Compound; Symmetry; System; Functional; Remark; ΔE_sub [eV]
In2MnTeO8; Cmmm, #65; point defect Pb_In, site fraction 1/4; GGA-PBEsol; doubtful; 1.95
NbMo3S6Se2; Pm; Sb substituting for Se (next to 1 Mo and 2 Nb), 1 in 4; optB88-vdW; doubtful: it includes the strain energy of another functional's geometry; 1.76
stannite Cu2HgGeS4; -; point defect Te_Ge, site fraction 1/4; GGA-PBEsol; -; 2.25
LaPdIn4Ga2 intermetallic; P4/mmm, #123; point defect Mg_In, site fraction 1/16; r2SCAN+SOC; doubtful: it includes the strain energy of another functional's geometry; -0.35
MgLaSn2; I-42m; Cd substituting for Mg, 1 in 8; BLYP; doubtful: it includes the strain energy of another functional's geometry; 0.30
B2 FeSi; -; point defect Ta_Fe, site fraction 1/16; PET-OMat-S (machine-learned potential); -; 2.81
211 MAX phase Nb2AlC; -; point defect Ru_Al, site fraction 1/8; r2SCAN+rVV10; doubtful; 1.62
Ta2NbW3 intermetallic; C2/m, #12; point defect Hf_Ta (site 2 of 3), site fraction 1/12; r2SCAN+SOC; doubtful: it includes the strain energy of another functional's geometry; 0.79
AuCu intermetallic; R-3m, #166; point defect Pt_Au, site fraction 1/16; r2SCAN+rVV10; -; -0.35
calcium copper zinc silicide Ca2CuZn4Si3; C222, #21; point defect Sn_Si (4-fold site), site fraction 1/9; vdW-DF-cx; doubtful: it includes the strain energy of another functional's geometry; -0.12
ordered Ge0.75Si0.25; Pmc2_1, #26; point defect Ga_Ge (site 3 of 3), site fraction 1/24; r²SCAN; -; 0.24
Pd6Sn2P; P31m; Al substituting for Sn, 1 in 12; r²SCAN; -; -1.05
TaW3Se6Te2; P3m1, #156; point defect P_Se (site 6 of 6), site fraction 1/18; MACE-MPA-0 (machine-learned potential); doubtful: it includes the strain energy of another functional's geometry; 1.01
Na4MoN2O2; P-1, #2; point defect Cl_O (4-fold site), site fraction 1/8; HSE; -; 2.44
Sr6ZnIn intermetallic; C2/m, #12; point defect Hf_Sr (12-fold site), site fraction 1/24; r²SCAN; -; 3.05
scandium platinum silicide ScPt2Si2; P4/nmm, #129; point defect Ti_Sc, site fraction 1/8; PET-OMat-S (machine-learned potential); -; 1.30
V3RhAu; I4mm; Mn substituting for Rh, 1 in 5; GGA-PBEsol; -; 0.93
NaCl-type SnSe; -; point defect Ru_Sn, site fraction 1/16; GGA-PBEsol; doubtful; 2.33
La3AlO; Cmcm; Y substituting for La (15-fold site), 1 in 18; r²SCAN; -; -0.27
titanium tantalum carbide Ti3TaC2; P6_3/mmc, #194; point defect P_C, site fraction 1/16; HSE; -; 1.36
NbMoCoAl9 intermetallic; P312, #149; point defect Zn_Al (site 3 of 4), site fraction 1/27; SevenNet-l3i5 (machine-learned potential); -; 0.36
TiMo3C2N2; P3m1; P substituting for C (next to 3 Mo and 3 Ti), 1 in 8; BEEF-vdW; doubtful: it includes the strain energy of another functional's geometry; 0.24
Ca4Ir intermetallic; Pm-3m, #221; point defect Fe_Ir, site fraction 1/8; r2SCAN+rVV10; doubtful: it includes the strain energy of another functional's geometry; 2.07
LaPd2GeSb; Cmme, #67; point defect Si_Ge, site fraction 1/6; GGA-PBEsol; -; -0.16